r2SCAN meta-GGA predicts that a (100)-oriented surface of CaPtPdGa2 [P4/nmm] (t_film = 6.1 Å) has a surface energy of 1.1 J/m2.
MACE-MPA-0 (machine-learned potential) predicts that a (001)-oriented surface of In2GaAlSe6 [C2/c] (t_film = 7.9 Å) has a surface energy of 0.3 J/m2.
DFT-LDA predicts that a (110)-oriented surface of BaCa2Au2 [Cmc21] (t_film = 8.3 Å) (remark: doubtful: it includes the strain energy of another functional's geometry) has a surface energy of 0.8 J/m2.
HSE06 hybrid DFT gives a (11-20)-oriented surface of Ru4Rh3Ni [P-6m2] (t_film = 4.0 Å) (remark: doubtful: it includes the strain energy of another functional's geometry) a surface energy of 2.5 J/m2.
r²SCAN+SOC gives the (10-11) surface of Nb6Ru7 [R-3m] (8.7 Å film) (remark: doubtful: it includes the strain energy of another functional's geometry) a surface energy of 2.6 J/m2.
DFT (PBEsol) predicts that a (110)-oriented surface of Sc2Pd2Ge [C2/c] (t_film = 9.5 Å) has a surface energy of 1.6 J/m2.
r2SCAN meta-GGA gives a (110)-oriented surface of B2 TiRu [Pm-3m] (t_film = 8.6 Å) a surface energy of 2.8 J/m2.
PET-MAD-S 1.6 (machine-learned potential) predicts that a (110)-oriented surface of ScRh4 [I4/m] (t_film = 8.6 Å) has a surface energy of 2.7 J/m2.
r2SCAN meta-GGA gives a (100)-oriented surface of TaMo3 [C2/m] (t_film = 6.3 Å) a surface energy of 3.6 J/m2.
DFT (PBEsol) predicts that the (11-20) surface of GaAl2N2P [P3m1] (8.3 Å film) has a surface energy of 0.8 J/m2.
MACE-MPA-0 (machine-learned potential) predicts that the (100) surface of YPd5Al2 [I4/mmm] (4.1 Å film) has a surface energy of 1.3 J/m2.
MS1 gives a (101)-oriented surface of Hf3Ge2 [P4/mbm] (t_film = 9.7 Å) (remark: doubtful: it includes the strain energy of another functional's geometry) a surface energy of 2.2 J/m2.
DFT (PBEsol) gives a (11-20)-oriented surface of RuPt [R-3m] (t_film = 4.1 Å) a surface energy of 2.7 J/m2.
r2SCAN meta-GGA predicts that the (10-10) surface of MgYZn [P-62m] (6.4 Å film) has a surface energy of 1.3 J/m2.
BEEF-vdW predicts that a (010)-oriented surface of Al5P2As2Sb [Cm] (t_film = 6.0 Å) (remark: doubtful: it includes the strain energy of another functional's geometry) has a surface energy of 0.8 J/m2.
DFT (PBEsol) predicts that a (100)-oriented surface of perovskite YRuO3 (t_film = 11.6 Å) (remark: doubtful) has a surface energy of 1.6 J/m2.
HSE06 hybrid DFT predicts that a (010)-oriented surface of LaCo2Zn5 [Immm] (t_film = 10.8 Å) (remark: doubtful: it includes the strain energy of another functional's geometry) has a surface energy of 1.2 J/m2.
DFT-LDA predicts that a (110)-oriented surface of Cs5F4Cl [C2/m] (t_film = 8.1 Å) (remark: doubtful: it includes the strain energy of another functional's geometry) has a surface energy of 0.3 J/m2.
DFT (PBEsol) predicts that a (110)-oriented surface of Cs2KIrF6 [Fm-3m] (t_film = 12.8 Å) has a surface energy of 0.3 J/m2.
HSE06 hybrid DFT gives a (110)-oriented surface of Sc2CrF8 [C2/m] (t_film = 5.1 Å) a surface energy of 0.5 J/m2.
HSE06 hybrid DFT predicts that the (11-20) surface of Ti4AlGeN2 [P-6m2] (6.0 Å film) (remark: doubtful: it includes the strain energy of another functional's geometry) has a surface energy of 2.1 J/m2.
HSE06 hybrid DFT predicts that a (100)-oriented surface of Fe3Pt [I4/mmm] (t_film = 7.3 Å) (remark: doubtful: it includes the strain energy of another functional's geometry) has a surface energy of 1.9 J/m2.
r2SCAN meta-GGA predicts that a (001)-oriented surface of NbNiAs [Pnma] (t_film = 10.8 Å) has a surface energy of 1.8 J/m2.
vdW-DF3-opt2 predicts that a (110)-oriented surface of tin ditelluride [Pa-3] (t_film = 5.3 Å) (remark: doubtful: it includes the strain energy of another functional's geometry) has a surface energy of 0.3 J/m2.
HSE06 hybrid DFT gives a (110)-oriented surface of Co2PtCu2 [Immm] (t_film = 8.4 Å) (remark: doubtful: it includes the strain energy of another functional's geometry) a surface energy of 1.2 J/m2.
DFT-LDA predicts that a (11-20)-oriented surface of AuCoS2 [P63/mmc] (t_film = 5.0 Å) (remark: doubtful: it includes the strain energy of another functional's geometry) has a surface energy of 1.3 J/m2.
DFT-LDA predicts that a (100)-oriented surface of Mg4AgCu [I422] (t_film = 9.7 Å) (remark: doubtful: it includes the strain energy of another functional's geometry) has a surface energy of 1.1 J/m2.
DFT (PBEsol) gives a (110)-oriented surface of MgLaCuZn [F-43m] (t_film = 4.9 Å) a surface energy of 1.0 J/m2.
DFT-LDA predicts that a (110)-oriented surface of Ca3Ag2Zn [P4/mmm] (t_film = 10.2 Å) (remark: doubtful: it includes the strain energy of another functional's geometry) has a surface energy of 0.7 J/m2.
DFT (PBEsol) predicts that a (010)-oriented surface of Ga2BP3 [Cm] (t_film = 5.4 Å) has a surface energy of 1.0 J/m2.
r2SCAN meta-GGA predicts that a (010)-oriented surface of Ti4TaRu [C2/m] (t_film = 8.9 Å) has a surface energy of 2.2 J/m2.
HSE12s gives a (100)-oriented surface of Cd3Zn2Se2Te3 [Imm2] (t_film = 4.3 Å) (remark: doubtful: it includes the strain energy of another functional's geometry) a surface energy of 0.2 J/m2.